Compound & Space group & System & experiment & Method & Remark & Result \\
\hline
Hg$_{4}$O$_{2}$BrF & P-1, no. 2 & - & - & hybrid DFT (HSE06) & - & theoretical E$_{g}$^dir 2.62 eV \\
Ag2IrCl6 & R-3 & - & - & r2SCAN+rVV10 & - & cell volume per atom 21.6 Å³/atom \\
MnVO3 & R-3 & - & - & DFT (r2SCAN) & - & cell volume per atom 10.4 Å³/atom \\
Ti$_{2}$RuH$_{2}$ & I4/mmm, no. 139 & - & - & DFT (r2SCAN) & - & volumetric mass density 6.53 g cm⁻³; energy relative to competing phases 66 meV/atom; N(E$_{F}$) 0.29 per eV per atom \\
SrSiF$_{6}$ (strontium silicofluoride) & R-3, no. 148 & - & - & DFT (r2SCAN) & - & formation energy from the elements -3.78 eV atom⁻¹ \\
Ag$_{3}$Bi$_{2}$O$_{6}$Cl & P-31m, no. 162 & - & - & hybrid DFT (HSE06) & - & theoretical energy band gap 0.00 eV \\
CsAuS$_{3}$ & C2/m, no. 12 & - & - & hybrid DFT (HSE06) & - & theoretical energy band gap 2.17 eV \\
Re2TcRh2 & R3m & - & - & DFT (r2SCAN) & - & cell volume per atom 14.2 Å³/atom \\
Ca5B3C3N3 & R3m & - & - & r2SCAN+rVV10 & - & formation energy from the elements -0.62 eV atom⁻¹ \\
Li5Mn2CuP4 & I-4 & - & - & DFT (r2SCAN) & - & cell volume per atom 15.5 Å³/atom \\
Li$_{3}$MnN$_{2}$ & Pn-3m, no. 224 & - & Li3MnN2 (cubic, CaF2-type superstructure): density 3.07 g/cm³ (X-ray diffraction) & DFT (r2SCAN) & - & volumetric mass density 3.18 g cm⁻³; energy relative to competing phases 134 meV/atom; cohesive energy of the solid 3.43 eV atom⁻¹; N(E$_{F}$) 0.16 per eV per atom \\
TlPb$_{3}$BiO$_{5}$ & P4/nmm, no. 129 & - & - & r2SCAN+rVV10 & - & cell volume per atom 19.8 Å³/atom \\
Tl$_{2}$CuF$_{4}$ & Cmce, no. 64 & - & - & DFT (r2SCAN) & - & theoretical energy band gap 1.42 eV \\
Li$_{2}$Fe$_{3}$Te$_{2}$O$_{12}$ & P1, no. 1 & - & - & r2SCAN+U & the magnetic order is undecided & net magnetization 0.21 μ_B/atom \\
Mn$_{2}$Ir$_{2}$Al & P4/mmm, no. 123 & - & - & DFT (r2SCAN) & the magnetic order is undecided & site magnetic moment (max.) 3.89 Bohr magnetons; magnetisation μ$_{0M}$ 0.04 T; magnitude of the spin polarisation P at the Fermi energy 19 %; energetic preference for ferromagnetism over the lowest-lying alternative ordering -195 meV per magnetic atom \\
Mg$_{5}$NiMnO$_{8}$ & Immm, no. 71 & - & - & DFT (PBE) & - & formation energy from the elements -2.08 eV atom⁻¹ \\
LaLu2BiO6 & Pmc21 & no spin & - & DFT (PBE) & - & formation energy from the elements -2.89 eV atom⁻¹ \\
Cu$_{4}$PtO$_{5}$ & P2/m, no. 10 & - & - & DFT (r2SCAN) & - & net magnetization 0.00 μ_B/atom \\
SrAgSn & P63/mmc & - & - & DFT (r2SCAN) & - & volumetric mass density 6.02 g cm⁻³; cohesive energy of the solid 3.15 eV atom⁻¹; N(E$_{F}$) 0.51 per eV per atom \\
NbMoC$_{2}$ & R-3m, no. 166 & - & - & DFT (r2SCAN) & - & net magnetization 0.00 μ_B/atom \\
CdAu$_{2}$SiTe$_{4}$ & I-4, no. 82 & - & - & hybrid DFT (HSE06) & - & theoretical energy band gap 0.56 eV \\
Cu$_{2}$BeO$_{3}$ & I-4m2, no. 119 & - & - & DFT (r2SCAN) & - & volumetric mass density 5.46 g cm⁻³; energy relative to competing phases 28 meV/atom; cohesive energy of the solid 4.82 eV atom⁻¹ \\
RbKSnS2 & Pnma & - & - & r2SCAN+rVV10 & - & theoretical E$_{g}$^dir 0.71 eV \\
RbKLiAlF$_{6}$ & F-43m, no. 216 & - & - & DFT (r2SCAN) & - & net magnetization 0.00 μ_B/atom \\
NiFeCrO$_{4}$ & Imma, no. 74 & - & - & DFT (PBE) & - & formation energy from the elements -1.42 eV atom⁻¹ \\
Li2CeCl6 & P-31m & - & - & r2SCAN+rVV10 & - & formation energy from the elements -2.20 eV atom⁻¹ \\
MnO (manganous oxide) & Pa-3, no. 205 & - & MnO (manganosite, periclase group, Fm-3m): density 5.365 g/cm³ & r2SCAN+U & - & volumetric mass density 4.89 g cm⁻³; energy relative to competing phases 101 meV/atom \\
Ta$_{3}$B$_{4}$C & R-3m, no. 166 & - & - & DFT (PBE) & - & cell volume per atom 9.7 Å³/atom \\
Bi2Ni6O11 & P-1 & - & - & r2SCAN+U & - & net magnetization 0.00 μ_B/atom \\
CaNi$_{3}$B$_{2}$ & P6/mmm, no. 191 & - & - & DFT (r2SCAN) & - & cell volume per atom 10.9 Å³/atom \\
EuRhH2 & P4/mmm & - & - & DFT (r2SCAN) & - & net magnetization 1.73 μ_B/atom \\
KNaO & P-43m & - & - & hybrid DFT (HSE06) & - & net magnetization 0.00 μ_B/atom \\